First-principles data

Cd5SSeTe3 (#8) by hybrid DFT (HSE06) -> formation energy from the elements -0.65 eV atom⁻¹